{"formula": "AlSbTeZn(11-20) slab", "sg": "R3m, rhombohedral", "xc": "band alignment (HSE06, as a correction to r2SCAN+rVV10)", "limiting carrier injection barrier from rutile TiO2 (HSE06) [eV]": -3.03, "energy barrier for hole transfer from rutile-phase TiO2 calculated with HSE06 [eV]": -3.03, "CBO with respect to rutile TiO2 (HSE06, lowest-energy surface) [eV]": 1.79}
{"formula": "SSe2TeZn4(110) slab", "sg": "I-42m, tetragonal", "xc": "band alignment (HSE06, as a correction to r2SCAN+rVV10)", "limiting carrier injection barrier from rutile TiO2 (HSE06) [eV]": -2.20, "energy barrier for hole transfer from rutile-phase TiO2 calculated with HSE06 [eV]": -2.20, "CBO with respect to rutile TiO2 (HSE06, lowest-energy surface) [eV]": 1.34}
{"formula": "KNbNd2O6(001) slab", "sg": "C2/m, monoclinic", "xc": "band alignment (HSE06, as a correction to r2SCAN+rVV10)", "remark": "4f levels left out", "limiting carrier injection barrier from rutile TiO2 (HSE06) [eV]": -3.18, "energy barrier for hole transfer from rutile-phase TiO2 calculated with HSE06 [eV]": -3.18, "CBO with respect to rutile TiO2 (HSE06, lowest-energy surface) [eV]": 4.94}